DFT results

Task: estimate the PBEsol result for a (010)-oriented surface of Hf3Ti2In (Cmmm) (19.8 Å slab).
Answer: density of states within about 0.2 eV of the Fermi level 1.487 states/eV per atom

Q: What does HSE12s give for Mg2FeCu7In2 (Cmm2) (close pair)?
A: The density of states within about 0.4 eV of the Fermi level is 0.335 states/eV per atom, the spin polarisation near the Fermi level is -1.09 %, the net spin moment of the cell is 5.766 μB and the largest spin moment on one atom is 3.280 μB.

Q: What does r²SCAN give for zinc substituting for aluminum in Sc2InAlN4 (Cmmm) (1/6 substitution)?
A: The substitution energy is 3.61 eV.

Task: estimate the PBEsol result for a neutral vacancy on the bismuth sublattice (5-fold site) in CuHf2Bi3 (P-4m2) (24-atom cell, μi = μi(pure element)).
Answer: formation energy 2.55 eV